First-principles data

Crystal & Space group & System & Functional & Remark & Result \\
\hline
gas-phase ligand-exchange reaction NbH₂Cl₃ + SiH₄ → NbH₃Cl₂ + SiH₃Cl & - & - & PW6B95-D3(BJ)//ωB97X-D3(BJ) & not checked against measurements & reaction enthalpy at 298 K 46.2 kJ/mol \\
aqueous equilibrium [Mn(SO4)(H2O)5] + SO4²⁻ ⇌ [Mn(SO4)2(H2O)4]²⁻ + H2O & - & ligand, in any protonation state: sulfate & PBE0-D3(BJ)/SMD//B3LYP-D4 with 12 explicit outer waters & the same calculation in ωB97M-V/SMD missed its lab check; the method's mean absolute error on like measurements is 3.3 log units & log10 of the binding constant at 25 °C -0.1 \\
gas-phase protolysis SiH3N(CH3)2 + HN(CH3)2 → SiH2(N(CH3)2)2 + H2 & - & - & PBE0-D3(BJ)//ωB97X-D3(BJ) & - & reaction enthalpy at 298 K -57.4 kJ/mol \\
clean InP(110) slab & - & band of the antisymmetric C-H stretch of CH3 bonded to Si (6 modes per cell) at the reacting site after the step SiMe3(NMe2) → SiMe3* + NMe2*, cell area 1.5 nm² & DFT (PBEsol) & not checked against measurements; the product may have lower forms; rough, from few k-points & infrared intensity (per cell, summed over both in-plane directions) 15 km/mol \\
bare WZ ZnO (101̄0) surface & - & etch step *OH + *OH → *O + H2O(g) (H2O forming from OH and a neighbouring OH; once the site has reacted with 2 HF), 1.34 nm² surface cell & transition-state theory on RPBE//r²SCAN+rVV10 & not checked against measurements; the initial surface may have a lower form; the products lie above the transition state & log10 of the rate constant of crossing the barrier in s⁻¹ (25 °C) -11.8; log10 of the rate constant of crossing the barrier in s⁻¹ (250 °C) -1.0; log10 of the rate constant of crossing the barrier in s⁻¹ (600 °C) 4.8 \\
indium gallium zinc oxide (InGaZnO₄) & P2/m & Li–Al complex (Li(Zn)–Al(Zn)), Ga and Zn ordered in rows, charge +1, spin 1/2, about C1 symmetry, nucleus: In with 6 O at 2.15 to 2.26 Å, 3.12 Å from the atom with the most spin & hybrid DFT (HSE06) & the isotropic part lacks core polarization & principal ¹¹⁵In hyperfine value (smallest in size) -15.1 MHz; principal ¹¹⁵In hyperfine value (middle in size) -15.5 MHz; principal ¹¹⁵In hyperfine value (largest in size) -16.9 MHz \\
antiparallel CaI₂ bilayer with the upper layer translated 1/6 of the way along the long cell diagonal, starting from AbC CbA stacking & - & sites lettered from the bottom, anions in capitals, AbC AcB is at 1/3 & r²SCAN+rVV10 & not checked against measurements & energy relative to AbC AcB stacking 45.75 meV per unit cell; interlayer spacing between the facing atomic planes 3.944 Å; electrostatic potential step (vacuum above minus below) -1.2 mV \\
Zn₂SnO₄ (P₄₁₂₂) with Ta at 3.1×10²¹ cm⁻³ on 12.5% of Zn sites & - & ordered array of neutral impurities, 6 nearest-neighbor O, pure host's r2SCAN lattice, local symmetry 1, spin-orbit coupling neglected & DFT (r2SCAN) & not checked against measurements; its carriers are neither clearly free nor bound & shift of the valence band edge on doping (aligned at the host's cores) -0.104 eV; spectral weight kept by the valence band edge 66 %; share of the valence band edge on Ta 0.4 %; spin splitting of the valence band edge (minority minus majority) 0.012 eV \\
fluorinated cubic bixbyite In₂O₃(111) with F density 10.1 nm⁻² & - & etch step *InF4 + HCl(g) → *InF4-Cl + H (on 1 F) (HCl splitting its H-Cl bond), 1.78 nm² surface cell & RPBE//r²SCAN+rVV10 & not checked against measurements; a barrierless path may exist; the surface has many forms, and lower ones may exist & activation barrier (from the adsorbed state) 0.12 eV; transition-state energy (relative to the separated reactants) 0.11 eV \\
gaseous Hf(SiH3)Cl3 & - & name: trichloro(silyl)hafnium & binary-encounter-Bethe (BEB) theory on G0W0 levels//ωB97X-D3(BJ) & not checked against measurements & electron-impact ionization rate coefficient (Maxwellian electrons, kT = 2 eV) 4.2e-16 m³/s; electron-impact ionization rate coefficient (Maxwellian electrons, kT = 3 eV) 3.8e-15 m³/s; electron-impact ionization rate coefficient (Maxwellian electrons, kT = 5 eV) 2.7e-14 m³/s; electron-impact ionization rate coefficient (Maxwellian electrons, kT = 10 eV) 1.4e-13 m³/s \\
amorphous In₃GaZn₂O₈ capped with amorphous HfO₂ & - & Ga atom (bonded to 3 O at 1.83 to 1.88 Å and 1 N at 1.87 Å; bonded to the added N; 1.0 Å into the amorphous In3GaZn2O8 from the interface) at N on O's site with added H (charge 0; 0.9 Å into the amorphous In3GaZn2O8 from the interface) in a stack & hybrid DFT (HSE06) & one small model of the interface & intrinsic-atomic-orbital (IAO) charge of Ga (ground state) 0.97 e \\
alpha-Al2O3 & R-3c & Ca on Al's site next to F on O's site, in its lowest form at each charge & DFT (r2SCAN) & the supercell may bias an open shell's anisotropy; not checked against measurements & lowest principal value of the elastic dipole (positive if it expands the crystal) (charge +1, Fermi level at the valence band top) 16.1 eV; middle principal value of the elastic dipole (positive if it expands the crystal) (charge +1, Fermi level at the valence band top) 20.3 eV; highest principal value of the elastic dipole (positive if it expands the crystal) (charge +1, Fermi level at the valence band top) 26.1 eV \\
amorphous In-Ga oxide (In:Ga = 2:1) & - & O atom (bonded to 3 In and 1 Ga at 1.91 to 2.63 Å), defect-free, quenched sample 8 & LAK on r²SCAN geometries & such values missed their lab check; a learned potential made the glass & quadrupole coupling C_Q of ¹⁷O 3.36 MHz \\
substitutional Ag on the Ta site in amorphous Ta₄N & - & averaged over sites & RPBE on r²SCAN geometries & not checked against measurements; a learned potential made the glass; only 2 sites gave a value; sites were chosen for an easy hop of the host's atom & binding energy to a neighbouring Ta vacancy (positive if they attract) 0.10 eV \\
rutile GeO₂ & - & N–N complex (N(O)–N(O)), charge 0, spin 1, about C2h symmetry, nucleus: Ge with 5 O at 1.88 to 1.89 Å and 1 N at 1.94 Å, 1.94 Å from the atom with the most spin, mean of 2 alike & DD-PBE0 on HSE06 geometries & - & quadrupole coupling eQVzz/h of ⁷³Ge -15.0 MHz; net spin on the atom (in its Voronoi cell) -0.007 electrons \\
amorphous In-Ga-Zn oxide (In:Ga:Zn = 1:3:2) & - & O atom (bonded to 3 Ga and 1 Zn; 3.63 Å from the defect) at interstitial H (charge +1; as a hydroxyl; nearest metals Zn at 2.3 Å, In at 2.6 Å, Ga at 2.8 Å, Zn at 2.9 Å and Ga at 2.9 Å) & HSE06 on r²SCAN geometries & such values missed their lab check; a learned potential made the glass; includes a lasting rearrangement of the glass & quadrupole coupling C_Q of ¹⁷O -3.86 MHz \\